Simulation summary

| compound | system | theory | remark | ground-state QTAIM charge of W [e] | QTAIM charge of W in the presence of the core hole, including the hole's charge [e] | spread of the W 4f7/2 initial-state shifts across like atoms (highest minus lowest) [eV] |
|---|---|---|---|---|---|---|
| bare W(110) surface | surface W atom (bonded to 10 W, and to Al of the adsorbate; level with the adsorbate-free surface's top heavy atom; one of 2 alike) beside reacted AlCl3 (split into AlCl (on W) and 2 × Cl (on W)), coverage 0.88 per nm² | r2SCAN on r2SCAN+rVV10 geometries | other products may be lower | -0.43 | -1.06 | 0.30 |